When a free-standing 1.5 nm thick (100) film of Nb3Al (space group Pm-3n) (11 atomic layers, both faces Al/Nb-terminated) is calculated with PBEsol on rescaled r2SCAN geometries (remark: functionals differ widely on its moments), the largest atomic magnetic moment is 0.00 μB. When a Cl atom (bonded to W; accepting 2 H bonds from O; one of 3 alike) of intact adsorbed WOCl4 on (0001)-oriented α-Al2O3 with its surface hydroxylated to 15.3 bridging OH per nm² (adsorbed at an areal density of 0.73/nm²) is calculated with r2SCAN ΔSCF on r2SCAN+rVV10 geometries (remark: not checked against measurements; a bond of the surface opens; less sure, as electrons probably drifted into a level that the hole pulls down), the core-level Cl 2p3/2 binding-energy shift (relative to Cl bonded to W in gaseous WOCl4) is -2.61 eV and the final-state (screening) part of the Cl 2p3/2 shift (relative to Cl bonded to W in gaseous WOCl4) is -0.90 eV. When a C atom (in C10H24N3W; bonded to 3 H and C; 2.3 Å above the adsorbate-free surface's top heavy atom; one of 3 alike) of the adsorbed product of the step O-H* + W(NtBu)2(NMe2)2 → O-W(NtBu)2(NMe2)* + HNMe2 on hydroxylated monoclinic HfO2(-111) surface (2.3 terminal OH/nm², 2.3 bridging OH/nm²) (adsorbed at an areal density of 0.76/nm²) is calculated with r2SCAN ΔSCF on r2SCAN+rVV10 geometries (remark: not checked against measurements; the product may have lower forms), the core-level C 1s binding-energy shift (relative to C bonded to 3 H and C in gaseous W(NtBu)2(NMe2)2) is -0.54 eV, the initial-state part of the C 1s shift (relative to C bonded to 3 H and C in gaseous W(NtBu)2(NMe2)2) is 0.35 eV and the final-state (screening) part of the C 1s shift (relative to C bonded to 3 H and C in gaseous W(NtBu)2(NMe2)2) is -0.89 eV. When the point defect Fe_{Al} in ordered Ga0.5Al0.5Sb (space group P-4m2) (alloy with an ordered atomic arrangement) is calculated with r2SCAN+rVV10, the distance from the Fe atom to its nearest neighbour, Sb (charge 0) is 2.60 Å, the displacement of the Fe atom from the lattice site (charge 0) is 0.02 Å, the distance from the Fe atom to its nearest neighbour, Sb (charge -1) is 2.59 Å and the displacement of the Fe atom from the lattice site (charge -1) is 0.02 Å. We ran LAK on r2SCAN geometries on a Zn atom (neighbours O at 1.92, 1.94 and 2.07 Å; H at 1.62 Å; nearest metal Zn at 2.73 Å; 1.62 Å from the defect) at an O vacancy holding one H (charge -1; as H on metal; the missing O was bonded to 1 In, 1 Ga and 2 Zn; nearest metals In at 2.0 Å, Zn at 2.0 Å, Zn at 2.1 Å, Ga at 2.2 Å and Zn at 3.4 Å) in amorphous In-Ga-Zn-O (In:Ga:Zn = 1:1:2) (remark: such values missed their lab check; a learned potential made the glass; metals trap two of the electrons, and in HSE06 such forms are almost never as stable as charge +1) and found that its quadrupole coupling C_Q of ⁶⁷Zn is 18.8 MHz and its field-gradient asymmetry η is 0.15. When a C atom (in C3H8N; bonded to 3 H and N) of the adsorbed product of the step Hf(NEtMe)4 → Hf(NEtMe)3* + NEtMe* on bare, unpassivated (100) TiN (adsorbed at an areal density of 0.86/nm²) is calculated with r2SCAN ΔSCF on r2SCAN+rVV10 geometries (remark: not checked against measurements; the product may have lower forms), the initial-state part of the C 1s shift (relative to C bonded to 3 H and N in gaseous Hf(NEtMe)4, a mean over 4 such atoms, after adding the adsorbate-free surface's work function) is -0.02 eV. When an unsupported (100) film with a thickness of 0.8 nm, made of CuAl2 (space group I4/mcm) (8-layer slab, Al-terminated on both sides, outermost Al–Al interlayer spacing 1.09 Å before relaxation, ordered O adlayer on the top surface at 3.5 atoms/nm²) is calculated with r2SCAN meta-GGA (remark: this method missed its lab check on elements' work functions; partly reconstructed from the ideal cut), the work function (mean of the top and bottom faces) is 4.26 eV. When an O vacancy with added F near the interface of amorphous Al2O3 on amorphous SiO2 (1.7 Å into the amorphous SiO2 from interface 1) is calculated with HSE06 hybrid DFT (remark: one site in one model; includes a wider rearrangement of the stack; not checked against measurements), the binding energy (positive if bound) relative to interstitial F 4.7 Å into the amorphous SiO2 (Fermi level at the CBM of amorphous Al2O3) is 0.25 eV.